Simulation summary

## PrZn3 (Pnma)
r²SCAN results
plasma frequency: 3.14 eV
rms electron group velocity at E_F: 3.38 ×10⁵ m/s
product of resistivity and mean free path: 18.8 ×10⁻¹⁶ Ω m²
smallest principal plasma frequency: 3.01 eV
plasma frequency along the direction where it is highest: 3.25 eV
ρ_0λ along the best axis: 18.1 ×10⁻¹⁶ Ω m²

## Mn2Fe (Cmcm, No. 63)
r²SCAN results
plasma frequency: 3.04 eV
rms electron group velocity at E_F: 3.16 ×10⁵ m/s
product of resistivity and mean free path: 17.5 ×10⁻¹⁶ Ω m²
smallest principal plasma frequency: 1.67 eV
plasma frequency along the direction where it is highest: 4.24 eV
ρ_0λ along the best axis: 9.22 ×10⁻¹⁶ Ω m²